Computed values

formula & case & functional & remark & change in energy of the proposed path's highest point on going from the clean to the covered surface, both measured from the gas [eV] \\
\hline
the reaction Ir(cod)(Cp)* → Ir(Cp)* + cod* on Ir(211) precovered with 7.7 CO per nm² & 1.82 nm² cell, cod: 1,5-cyclooctadiene & RPBE//rev-vdW-DF2 & the barrier may be too high, as the path starts above the reactants' lowest state; the clean surface was searched harder than the layer; no saddle was found on the path; it binds differently on the clean surface; the clean surface's value is doubtful & 4.73 \\